Computed values

Formula; Symmetry; Method; Theoretical band gap [eV]
RbUTiO5; C2/c, #15; hybrid DFT (HSE06); 3.8